First-principles data

Crystal  Symmetry  Functional  Result
Ni3AuSn2  P6/mmm  rSCAN  average DOS within approximately ±0.2 eV of the Fermi level 0.552 states/eV per atom
BaCaAu2Sb2  P-3m1  DFT-PBEsol  E_f -0.89 eV/atom